First-principles data

Q: What does PBEsol ΔSCF on r²SCAN+rVV10 geometries give for a C atom (bonded to 2 O and C) of intact adsorbed acetic acid on hydroxylated monoclinic HfO2(001), with 7.6 bridging OH per nm² (coverage 0.95 per nm²) (remark: its lab check passed, but had no case like this; at best metastable, as a reacted form is lower; less sure, as electrons probably drifted into a level that the hole pulls down)?
A: The core-level C 1s binding energy (from the vacuum level of the adsorbate-free surface, calibrated to one measured line) is 294.38 eV.